Calculated properties

| Formula | Case | Functional | Remark | Total energy difference, heaped or upright configuration minus flat-lying configuration [eV] |
|---|---|---|---|---|
| W_5 on clean monoclinic WO3(001) | unreacted with the surface | r2SCAN+rVV10 | this method missed its lab check; an atom lies within the surface; may include a change of the surface itself; the flat form isn't level | -1.75 |